Calculations on a Zn atom (bonded to 5 O; 3.49 Å from the defect) at interstitial H (charge +1; as a hydroxyl; nearest metals In at 2.5 Å, Zn at 2.6 Å, In at 2.6 Å, Zn at 2.7 Å and Zn at 2.8 Å) in amorphous In-Ga-Zn-O (In:Ga:Zn = 2:1:3) with r²SCAN (remark: not checked against measurements; a learned potential made the glass; without the cell's charged background, about 0.2 eV higher per unit of positive charge; with the core hole its sign may differ) yield an initial-state Zn 1s binding-energy shift (relative to its element's mean in the defect-free film) of -0.10 eV and an initial-state Zn 1s binding-energy shift (relative to the same atom without the defect) of 0.12 eV.

Calculations on a Zn atom (bonded to 4 O; 3.29 Å from the defect) at interstitial H (charge +1; as a hydroxyl; nearest metals Zn at 2.4 Å, Zn at 2.5 Å, In at 2.7 Å, In at 2.7 Å and Zn at 3.0 Å) in amorphous In-Zn oxide (In:Zn = 1:2) with r²SCAN (remark: not checked against measurements; a learned potential made the glass; without the cell's charged background, about 0.2 eV higher per unit of positive charge; with the core hole its sign may differ) yield an initial-state Zn 1s binding-energy shift (relative to its element's mean in the defect-free film) of -0.10 eV and an initial-state Zn 1s binding-energy shift (relative to the same atom without the defect) of 0.08 eV.

With r²SCAN, we obtain for a Zn atom (bonded to 4 O; 3.77 Å from the defect) at an O vacancy holding one H (charge +1; as H on metal; the missing O was bonded to 2 In and 2 Zn; nearest metals Zn at 1.7 Å, In at 2.0 Å, In at 2.6 Å, Zn at 2.8 Å and Zn at 3.0 Å) in amorphous In-Ga-Zn-O (In:Ga:Zn = 5:1:6) (remark: not checked against measurements; a learned potential made the glass; without the cell's charged background, about 0.2 eV higher per unit of positive charge; with the core hole its sign may differ) an initial-state Zn 1s binding-energy shift (relative to its element's mean in the defect-free film) of 0.33 eV and an initial-state Zn 1s binding-energy shift (relative to the same atom without the defect) of 0.11 eV.

With r²SCAN, we obtain for a Zn atom (bonded to 4 O; 2.97 Å from the defect) at an O vacancy (charge 0; the missing O was bonded to 3 In and 1 Zn; nearest metals Zn at 1.7 Å, In at 2.0 Å, In at 2.2 Å, In at 2.8 Å and Zn at 3.0 Å) in amorphous In-Ga-Zn-O (In:Ga:Zn = 5:1:3) (remark: not checked against measurements; a learned potential made the glass; it may ionize in a larger cell; with the core hole its sign may differ) an initial-state Zn 1s binding-energy shift (relative to its element's mean in the defect-free film) of 0.18 eV and an initial-state Zn 1s binding-energy shift (relative to the same atom without the defect) of -0.02 eV.

With r²SCAN, we obtain for a Zn atom (neighbours O at 1.93, 1.95 and 1.96 Å; H at 1.68 Å; nearest metal Ga at 3.05 Å; 1.68 Å from the defect) at an O vacancy holding one H (charge -1; as H on metal; the missing O was bonded to 2 In, 1 Ga and 1 Zn; nearest metals Zn at 1.9 Å, In at 2.3 Å, In at 2.3 Å, Ga at 2.5 Å and In at 3.4 Å) in amorphous In-Ga-Zn-O (In:Ga:Zn = 1:2:1) (remark: not checked against measurements; a learned potential made the glass; it may ionize in a larger cell; metals trap two of the electrons, and in HSE06 such forms are almost never as stable as charge +1; without the cell's charged background, about 0.2 eV higher per unit of positive charge; with the core hole its sign may differ) an initial-state Zn 1s binding-energy shift (relative to its element's mean in the defect-free film) of 0.40 eV and an initial-state Zn 1s binding-energy shift (relative to the same atom without the defect) of 0.55 eV.

Calculations on a Zn atom (bonded to 4 O; 2.50 Å from the defect) at interstitial H (charge +1; as a hydroxyl; nearest metals Zn at 2.5 Å, In at 2.6 Å, In at 2.7 Å, In at 3.1 Å and Zn at 3.1 Å) in amorphous indium-zinc oxide (2:1 In:Zn) with r²SCAN (remark: not checked against measurements; a learned potential made the glass; includes a lasting rearrangement of the glass; without the cell's charged background, about 0.2 eV higher per unit of positive charge; with the core hole its sign may differ) yield an initial-state Zn 1s binding-energy shift (relative to its element's mean in the defect-free film) of -0.10 eV and an initial-state Zn 1s binding-energy shift (relative to the same atom without the defect) of -0.44 eV.

Calculations on a Zn atom (bonded to 4 O; 2.65 Å from the defect) at interstitial H (charge -1; as a hydroxyl; nearest metals Zn at 2.6 Å, Zn at 2.7 Å, Zn at 2.9 Å, Ga at 3.0 Å and In at 3.2 Å) in amorphous In-Ga-Zn-O (In:Ga:Zn = 1:3:6) with r²SCAN (remark: not checked against measurements; a learned potential made the glass; it may ionize in a larger cell; metals trap two of the electrons, and in HSE06 such forms are almost never as stable as charge +1; without the cell's charged background, about 0.2 eV higher per unit of positive charge; with the core hole its sign may differ) yield an initial-state Zn 1s binding-energy shift (relative to its element's mean in the defect-free film) of -0.16 eV and an initial-state Zn 1s binding-energy shift (relative to the same atom without the defect) of -0.22 eV.

Calculations on a Zn atom (bonded to 4 O; 2.37 Å from the defect) at interstitial H (charge +1; as a hydroxyl; nearest metals Zn at 2.4 Å, Zn at 2.4 Å, Zn at 2.6 Å, Zn at 2.6 Å and In at 2.7 Å) in amorphous indium-zinc oxide (1:5 In:Zn) with r²SCAN (remark: not checked against measurements; a learned potential made the glass; without the cell's charged background, about 0.2 eV higher per unit of positive charge; with the core hole its sign may differ) yield an initial-state Zn 1s binding-energy shift (relative to its element's mean in the defect-free film) of -0.10 eV and an initial-state Zn 1s binding-energy shift (relative to the same atom without the defect) of 0.15 eV.

With r²SCAN, we obtain for a Zn atom (bonded to 3 O; 3.44 Å from the defect) at an O vacancy (charge 0; the missing O was bonded to 1 Ga and 3 Zn; nearest metals Zn at 1.5 Å, Ga at 1.7 Å, Zn at 2.2 Å, Zn at 2.2 Å and Zn at 3.3 Å) in amorphous gallium-zinc oxide (1:2 Ga:Zn) (remark: not checked against measurements; a learned potential made the glass; with the core hole its sign may differ) an initial-state Zn 1s binding-energy shift (relative to its element's mean in the defect-free film) of 0.50 eV and an initial-state Zn 1s binding-energy shift (relative to the same atom without the defect) of -0.01 eV.

With r²SCAN, we obtain for a Zn atom (bonded to 4 O; 3.48 Å from the defect) at interstitial H (charge -1; as a hydroxyl; nearest metals In at 2.6 Å, Zn at 2.6 Å, In at 2.6 Å, In at 2.9 Å and Zn at 2.9 Å) in amorphous indium-zinc oxide (1:1 In:Zn) (remark: not checked against measurements; a learned potential made the glass; metals trap two of the electrons, and in HSE06 such forms are almost never as stable as charge +1; includes a lasting rearrangement of the glass; without the cell's charged background, about 0.2 eV higher per unit of positive charge; with the core hole its sign may differ) an initial-state Zn 1s binding-energy shift (relative to its element's mean in the defect-free film) of 0.07 eV and an initial-state Zn 1s binding-energy shift (relative to the same atom without the defect) of 0.02 eV.

With r²SCAN, we obtain for a Zn atom (bonded to 4 O; 3.33 Å from the defect) at an O vacancy (charge +2; the missing O was bonded to 4 Zn; nearest metals Zn at 1.9 Å, Zn at 2.1 Å, Zn at 2.4 Å, Zn at 2.9 Å and Zn at 2.9 Å) in amorphous indium-zinc oxide (1:3 In:Zn) (remark: not checked against measurements; a learned potential made the glass; without the cell's charged background, about 0.2 eV higher per unit of positive charge; with the core hole its sign may differ) an initial-state Zn 1s binding-energy shift (relative to its element's mean in the defect-free film) of 0.06 eV and an initial-state Zn 1s binding-energy shift (relative to the same atom without the defect) of 0.00 eV.

Calculations on a Zn atom (with a share of the trapped electrons; neighbours O at 1.98, 2.08 and 2.16 Å; H at 2.02 Å; nearest metal Ga at 2.60 Å; 1.64 Å from the defect) at an O vacancy with one H 2.0 Å away (charge -1; as H on metal; the missing O was bonded to 2 Ga and 2 Zn; the metals nearest to the vacant site are Ga at 1.5 Å, Zn at 1.6 Å, Ga at 2.0 Å, Zn at 2.7 Å and Zn at 2.8 Å) in amorphous Ga-Zn oxide (Ga:Zn = 2:1) with r²SCAN (remark: not checked against measurements; a learned potential made the glass; metals trap two of the electrons; without the cell's charged background, about 0.2 eV higher per unit of positive charge; with the core hole its sign may differ) yield an initial-state Zn 1s binding-energy shift (relative to its element's mean in the defect-free film) of 0.38 eV and an initial-state Zn 1s binding-energy shift (relative to the same atom without the defect) of 0.77 eV.

With r²SCAN, we obtain for a Zn atom (bonded to 4 O; 3.36 Å from the defect) at an O vacancy (charge 0; the missing O was bonded to 4 Zn; nearest metals Zn at 1.5 Å, Zn at 1.5 Å, Zn at 1.9 Å, Zn at 2.4 Å and Zn at 3.4 Å) in amorphous gallium-zinc oxide (1:5 Ga:Zn) (remark: not checked against measurements; a learned potential made the glass; with the core hole its sign may differ) an initial-state Zn 1s binding-energy shift (relative to its element's mean in the defect-free film) of -0.44 eV and an initial-state Zn 1s binding-energy shift (relative to the same atom without the defect) of -0.11 eV.

Calculations on a Zn atom (bonded to 4 O; 3.45 Å from the defect) at an O vacancy (charge +2; the missing O was bonded to 2 Ga and 1 Zn; nearest metals Ga at 2.7 Å, Ga at 3.2 Å, Ga at 3.3 Å, Zn at 3.4 Å and Ga at 3.5 Å) in amorphous Ga-Zn oxide (Ga:Zn = 1:1) with r²SCAN (remark: not checked against measurements; a learned potential made the glass; includes a lasting rearrangement of the glass; without the cell's charged background, about 0.2 eV higher per unit of positive charge; with the core hole its sign may differ) yield an initial-state Zn 1s binding-energy shift (relative to its element's mean in the defect-free film) of -0.24 eV and an initial-state Zn 1s binding-energy shift (relative to the same atom without the defect) of -0.09 eV.

With r²SCAN, we obtain for a Zn atom (bonded to 4 O; 3.72 Å from the defect) at interstitial H (charge -1; as a hydroxyl; nearest metals Ga at 2.4 Å, Ga at 2.5 Å, Ga at 2.6 Å, Ga at 3.0 Å and In at 3.1 Å) in amorphous In-Ga-Zn-O (In:Ga:Zn = 1:4:1) (remark: not checked against measurements; a learned potential made the glass; metals trap two of the electrons, and in HSE06 such forms are almost never as stable as charge +1; without the cell's charged background, about 0.2 eV higher per unit of positive charge; with the core hole its sign may differ) an initial-state Zn 1s binding-energy shift (relative to its element's mean in the defect-free film) of -0.28 eV and an initial-state Zn 1s binding-energy shift (relative to the same atom without the defect) of -0.05 eV.

Calculations on a Zn atom (neighbours O at 1.93, 1.95 and 1.97 Å; H at 1.64 Å; nearest metal Ga at 2.92 Å; 1.64 Å from the defect) at an O vacancy with one H 2.2 Å away (charge -1; as H on metal; the missing O was bonded to 2 Ga and 1 Zn; the metals nearest to the vacant site are Ga at 1.4 Å, Ga at 1.6 Å, Zn at 2.4 Å, Ga at 2.7 Å and Zn at 3.1 Å) in amorphous gallium-zinc oxide (5:1 Ga:Zn) with r²SCAN (remark: not checked against measurements; a learned potential made the glass; metals trap two of the electrons; without the cell's charged background, about 0.2 eV higher per unit of positive charge; with the core hole its sign may differ) yield an initial-state Zn 1s binding-energy shift (relative to its element's mean in the defect-free film) of 0.21 eV and an initial-state Zn 1s binding-energy shift (relative to the same atom without the defect) of -0.48 eV.